Calculated properties

## trigonal Hg2NbF6 (P-31m, #162), (10-10) surface, film thickness 13.0 Å
DFT (r2SCAN) results
work function Φ: 6.41 eV

## SrPdAuAs2, film, in (100) orientation,, thickness: approx. 9 Å, indexing: ordered cell
DFT (PBEsol) results
work function Φ: 4.08 eV

## orthorhombic Fe2Ir (Cmcm, #63), (001) surface, film thickness 4.0 Å
DFT (r2SCAN) results
remark: not the ground state
work function Φ: 4.88 eV

## tetragonal V4SiSb2 (I4/mcm, #140), (101) surface, film thickness 6.3 Å
WC results
work function Φ: 4.29 eV

## PtAg, film, in (110) orientation,, slab thickness ca. 8 Å, Miller indices {100} in the underlying cubic lattice, Au substitution at the outermost Ag positions
BEEF-vdW results
work function Φ: 5.49 eV

## Ta2Mo3 (R-3m), (0001) surface, 18.5 Å film
optB86b-vdW results
work function Φ: 4.07 eV

## CrAl3, film, in (0001) orientation,, thickness ≈ 9 Å
hybrid DFT (HSE06) results
remark: doubtful
work function Φ: 4.29 eV

## tetragonal Ta3W2Ru (P4/mmm, #123), (101) surface, film thickness 12.1 Å
DFT (r2SCAN) results
work function Φ: 3.81 eV

## trigonal Ti3TaGa2C2 (P3m1, #156), (11-20) surface, film thickness 7.6 Å
hybrid DFT (HSE06) results
work function Φ: 3.19 eV

## PtAg5 (P-62m), (10-10) surface, 12.8 Å film
DFT (PBEsol) results
work function Φ: 4.45 eV

## hexagonal Y3PdAl3Si2 (P-62m, #189), (10-10) surface, film thickness 11.8 Å
DFT (PBEsol) results
work function Φ: 2.96 eV

## rhombohedral LaIr2PdAl4 (R-3m, #166), (10-10) surface, film thickness 3.7 Å
hybrid DFT (HSE06) results
work function Φ: 3.67 eV

## tetragonal Ni3AgAl4 (P4/mmm, #123), (110) surface, film thickness 6.1 Å
hybrid DFT (HSE06) results
work function Φ: 4.82 eV

## tetragonal LaCo2SiP (I4mm, #107), (100) surface, film thickness 7.9 Å
DFT (r2SCAN) results
remark: doubtful
work function Φ: 3.86 eV

## hexagonal CoIn8 (P-62m, #189), (10-10) surface, film thickness 20.2 Å
DFT (LDA) results
work function Φ: 4.17 eV

## Sc3Ir2Ga4, film, in (001) orientation,, thickness: approx. 14 Å, indexing: ordered cell
rev-vdW-DF2 results
work function Φ: 4.33 eV